{"compound": "amorphous In-Ga oxide (In:Ga = 1:1)", "system": "O atom (bonded to 1 In and 2 Ga; 3.90 Å from the defect) at interstitial H (charge -1; as H on metal; nearest metals Ga at 1.5 Å, In at 2.3 Å, Ga at 3.2 Å, In at 3.3 Å and Ga at 3.3 Å)", "method": "HSE06 on r2SCAN geometries", "remark": "such values missed their lab check; a learned potential made the glass; usually not the lowest form at this charge", "oxygen-17 quadrupolar coupling C_Q [MHz]": 4.84}
{"compound": "amorphous 2:3:1 indium-gallium-zinc oxide", "system": "O atom (neighbours Ga at 1.84 Å (which has 4 O), Zn at 1.90 Å (4 O), In at 2.05 Å (3 O); 2.58 Å from the defect) at an O vacancy holding one H (charge -1; as H on metal; the missing O was bonded to 3 In; nearest metals In at 1.8 Å, In at 2.3 Å, In at 2.5 Å, Zn at 2.9 Å and Ga at 3.0 Å)", "method": "r2SCAN ΔSCF", "remark": "not checked against measurements; a learned potential made the glass; metals trap two of the electrons, and in HSE06 such forms are almost never as stable as charge +1; without the cell's charged background, about 0.2 eV higher per unit of positive charge", "O 1s BE shift vs. mean O BE of the defect-free film [eV]": -0.20}
{"compound": "α-cristobalite SiO2(101) with 4.9 Q3 silanols (single Si-OH) per nm²", "system": "reaction O-SiHMe2* + O3 → O-SiHMe(OOOMe)* (oxidant's insertion; following O-H* + SiH2Me2 → O-SiHMe2* + H2; the grafted Si is bonded to one O of the surface), 1.63 nm² cell", "method": "r2SCAN+rVV10", "remark": "not checked against measurements; other bonds change too", "E_rxn (product vs. separated reactants) [eV]": -3.10}
{"compound": "amorphous Ta2O5 with 4.7 OH per nm²", "system": "C atom (in C8H19N2Ta; bonded to 2 H, N and C; C-N 1.47 Å, C-C 1.52 Å) of the adsorbed product of the step O-H* + O-Ta(NtBu)(NEt2)2* → (O)2Ta(NtBu)(NEt2)* + HNEt2 (earlier: Ta(NtBu)(NEt2)3 binds at O-H and loses NEt2 as HNEt2), coverage 0.79 per nm²", "method": "r2SCAN on r2SCAN+rVV10 geometries", "remark": "one small patch, and a learned potential made the glass; the surface is metastable, as it has a lower form; the product may have lower forms", "C Bader charge (ground state) [e]": 0.42, "Bader charge on C in the core-hole state, including the charge of the hole [e]": -0.75, "ΔN_Bader of the adsorbate (core-hole state minus ground state, overestimates charge transfer)": 0.13}
{"compound": "ZnO (P63mc) with Mo on 6.25% of the Zn sites (2.6×10²¹ cm⁻³)", "system": "periodic array of neutral dopants, at the undoped r2SCAN lattice, site symmetry m, no spin-orbit coupling", "method": "LAK on r2SCAN geometries", "remark": "not checked against measurements; another form is close in energy, and other methods may prefer it", "mean position of the second-lowest majority-spin-channel Mo-d state in the conduction band with respect to the valence-band top [eV]": 3.91, "second-lowest majority-spin Mo d resonant band minimum in the conduction band relative to the VBM [eV]": 3.46, "top of the second-lowest majority-spin Mo d-derived conduction-band level, measured from the valence band maximum [eV]": 5.32, "occupancy of the second-lowest spin-majority Mo d band inside the conduction band [%]": 0.0, "second-lowest majority-spin Mo d conduction-band level weight on Mo [%]": 55}
{"compound": "bare monoclinic ZrO2(001) slab", "system": "etch step CF4(g) → CF3 (on 1 O and 1 Zr) + F (on 2 Zr) (CF4 breaking its C-F bond), 1.07 nm² cell", "method": "HSE06-D3(BJ)//r2SCAN+rVV10", "remark": "the surface is metastable, as it has a lower form", "calculated Eg of the thin slab before reaction, surface states included [eV]": 5.05, "highest occupied level of the slab relative to the vacuum level before reaction [eV]": -8.05, "lowest unoccupied level of the slab relative to the vacuum level before reaction [eV]": -3.00, "calculated electronic gap of the thin slab model at the TS geometry, counting surface states [eV]": 2.91, "calculated band gap of the thin slab with adsorbed products, including surface states [eV]": 5.00}
{"compound": "niobium(IV) carbide", "space_group": "Fm-3m", "system": "vacancy-mediated migration of Ni, on Nb's site, paired with a vacancy of Nb", "method": "optB86b-vdW on r2SCAN geometries", "remark": "not checked against measurements; a lower path may be missing; activation energies built on it missed their lab check", "migration barrier in all three dimensions [eV]": 3.73, "highest transition-state energy among the impurity hops, referenced to the ground-state impurity–vacancy complex [eV]": 0.54}
{"compound": "NH3* → NH2* + H* on Rh(211) precovered with 5.6 Cl/nm²", "system": "1.07 nm² cell", "method": "harmonic transition-state theory on RPBE//rev-vdW-DF2", "remark": "the barrier may be too high, as the path starts above the reactants' lowest state; the layer rearranges into a higher form than its reference, and a lower one may exist; any barrier to entering the layer is left out", "log10 γ (reaction probability per gas-phase collision with the surface, no blocking by the layer, 300 °C)": -11.5}
{"compound": "CaMgSi2O6 (amorphous)", "system": "one triplet O2 molecule, at one cell's lowest site, centred 2.24 Å from the nearest atom of the undisturbed glass, closest contact O to O 2.48 Å", "method": "r2SCAN on r2SCAN+rVV10 geometries", "remark": "not checked against measurements; a learned potential made the glass; the search can miss sites where the gas takes an electron or reacts", "dissolution energy (referenced to the free gas, negative if favorable) [eV]": 0.52}
{"compound": "F at the coincidence boundary between Ru (0001) and TiN (001)", "system": "one solute atom per 1.01 nm², matched at 16:11 surface cells, rotated by 4.3°, TiN strained by 3.1% and -0.2%", "method": "r2SCAN meta-GGA", "remark": "not checked against measurements; an idealized interface, with no sites tried inside the TiN", "free-surface segregation energy in ruthenium, solute on the Ru fracture surface, referenced to a bulk substitutional site (negative if bound) [eV]": -5.05}
{"compound": "RuTi", "space_group": "Pm-3m", "system": "vacancy-mediated migration of Sn, on Ru's site, paired with a vacancy of Ru", "method": "optB86b-vdW on r2SCAN geometries", "remark": "the same calculation in r2SCAN missed its lab check; a structure wasn't relaxed in its final electronic state; an upper bound", "activation energy of diffusion at a fixed vacancy concentration [eV]": 3.89}
{"compound": "one He atom on free-standing monolayer 1H-WS2 with a vacancy of one W and three of its S neighbours (cut from the upper face)", "system": "in its physisorption well on the way out below", "method": "r2SCAN+rVV10", "remark": "the defect has reconstructed, with an atom moved to another site", "net magnetic moment [μ_B]": 0.00}
{"compound": "bare (111) surface of cubic bixbyite In2O3", "system": "etch step ClF3(g) → ClF2 (on 1 In and 1 O) + F (on 2 In) (ClF3 breaking its Cl-F bond), 1.78 nm² cell", "method": "r2SCAN+rVV10", "highest occupied level of the slab relative to the vacuum level before reaction [eV]": -6.52, "lowest unoccupied level of the slab relative to the vacuum level before reaction [eV]": -5.13, "outward dipole moment of the cell at the TS relative to the unreacted surface [e Å]": -0.57}
{"compound": "diffusion of the pair of substitutional P and a vacancy on Si sites along the Σ5 (310)[001] symmetric tilt grain boundary in fluorite CoSi2", "method": "DFT (PBEsol)", "remark": "not checked against measurements", "energy of the defect at the boundary minus that of the same defect in bulk CoSi2 [eV]": -1.74}
{"compound": "an extra Ga atom in amorphous Al3O3N", "system": "mean over cells' lowest sites", "method": "HSE06 on r2SCAN geometries", "remark": "not checked against measurements; a learned potential made the glass; charge or spin leaves the guest in some cells; an electronic state is unsure", "(1+/0) defect level above the top of the valence band [eV]": 4.21}
{"compound": "the reaction Cu(hfac)(cod)(g) + 1/2 [AlCl3]2(g) + 10 H2(g) → CuAl(s) + cod(g) + CH3CCH(g) + C2H4(g) + 3 HCl(g) + 2 H2O(g) + 6 HF(g)", "system": "cod: 1,5-cyclooctadiene, hfac: hexafluoroacetylacetonate", "method": "ωB97M(2) with measured sublimation enthalpies and rev-vdW-DF2's formation energy of the solid", "remark": "the same calculation in ωB97M-V missed its lab check", "ΔH_rxn(298 K) [eV]": 1.00}
{"compound": "reconstructed, initially unterminated m-HfO2(001) with 2 Cl substituting for each O (0.9 per nm²)", "system": "recoil ejection of HfCl from the surface, kick along the outward normal to the group HfCl as a whole, which has 4 Hf-O bonds to the surface and whose Hf lies 1.77 Å below the highest atom, 1.06 nm² cell at 0 K, one trajectory after a recoil of 20.65 eV, the departing fragment being the kicked atoms with any ligands that hung on them, less any that have broken away", "method": "r2SCAN molecular dynamics", "remark": "may be off, as the trajectory didn't conserve energy well", "M_frag (atomic spheres) at 13.51 fs [μ_B]": 0.00, "M_frag (atomic spheres) at 26.5 fs [μ_B]": 0.00, "M_frag (atomic spheres) at 39.99 fs [μ_B]": 0.00, "M_frag (atomic spheres) at 53.78 fs [μ_B]": 0.00, "M_frag (atomic spheres) at 73.38 fs [μ_B]": 0.00, "M_frag (atomic spheres) at 93.4 fs [μ_B]": 0.00}
{"compound": "dissociative ionization of gaseous SeCl(NiPr2) into Se(NiPr2) + Cl⁺ + 2 e⁻ by electron impact", "method": "B2GP-PLYP-D3(BJ)//ωB97X-D3(BJ)", "remark": "not checked against measurements", "thermodynamic threshold energy at 0 K [eV]": 15.32}
{"compound": "amorphous 1:2:1 indium-gallium-zinc oxide", "system": "In atom (bonded to 6 O; 2.73 Å from the defect) at interstitial H (charge -1; as a hydroxyl; nearest metals Ga at 2.5 Å, In at 2.7 Å, In at 3.0 Å, Ga at 3.1 Å and Zn at 3.1 Å)", "method": "HSE06 on r2SCAN geometries", "remark": "such values missed their lab check, which had only other elements; a learned potential made the glass; it may ionize in a larger cell; metals trap two of the electrons, and in HSE06 such forms are almost never as stable as charge +1", "¹¹⁵In nuclear quadrupole coupling constant (C_Q) [MHz]": 163}
{"compound": "thorium diffusion along the CSL heterointerface of Ir(111) and Ta-terminated TaN(0001) in the WC structure", "system": "matched at 16:13 surface cells, rotated by 13.9°, TaN strained by 2.7% and 2.7%", "method": "DFT (PBEsol)", "remark": "the same calculation in r2SCAN missed its lab check; an idealized interface", "segregation energy from the Ir lattice interior, most stable bulk site as reference (negative = stable segregation) [eV]": -0.68}
{"compound": "bare Pd(111) surface", "system": "F atom (bonded to 3 Pd of the surface; one of 2 alike) of reacted ClF3 (split into Cl (on Pd) and 3 × F (on Pd)), coverage 0.95 per nm²", "method": "RPBE ΔSCF on r2SCAN+rVV10 geometries", "remark": "not checked against measurements; other products may be lower", "ΔEB(F 1s) + Φ(adsorbate-free surface), relative to the average over 3 F bonded to Cl in gaseous ClF3 [eV]": -5.98}
{"compound": "bare Mo(110) surface", "system": "surface Mo atom (bonded to H and 10 Mo, and to C of the adsorbate; 0.1 Å above the adsorbate-free surface's top heavy atom) beside intact adsorbed AlHMe2, coverage 0.89 per nm²", "method": "r2SCAN on r2SCAN+rVV10 geometries", "remark": "partly dissociated, with a bond stretched by over 18%; at best metastable, as a reacted form is lower", "Mo Bader charge (ground state) [e]": 0.12, "Bader charge on Mo in the core-hole state, including the charge of the hole [e]": -0.32}
{"compound": "molybdenum hemicarbide", "space_group": "Pbcn", "system": "Au solute, rich limits set by the pure elements or spontaneous vacancies, ignoring other compounds", "method": "r2SCAN meta-GGA", "remark": "this method missed its lab check", "Mo-rich equilibrium activation enthalpy of diffusion via V_Mo, with its most stable site as the zero of energy [eV]": 4.85, "equilibrium activation energy Q for diffusion via Mo vacancies in the C-rich limit, measured from its lowest-energy site [eV]": 4.60}
{"compound": "single nickel adatom at the B-type step edge, with its triangular microfacet, on ruthenium (0001)", "method": "RPBE", "remark": "the same calculation in r2SCAN+rVV10 missed its lab check on barriers", "upper-terrace surface diffusion activation energy, hop mechanism [eV]": 0.263, "migration barrier along the step bottom, by hopping [eV]": 0.456, "step-edge crossing barrier for a downward hop, referenced to the adatom at the upper edge [eV]": 0.464, "ΔEES for the hopping mechanism, ETS(descent) − ETS(terrace) [eV]": 0.300, "step-edge exchange barrier for downward transport, referenced to the adatom at the upper edge [eV]": 0.934, "saddle-point energy for step descent by exchange relative to the terrace-diffusion saddle point [eV]": 0.770}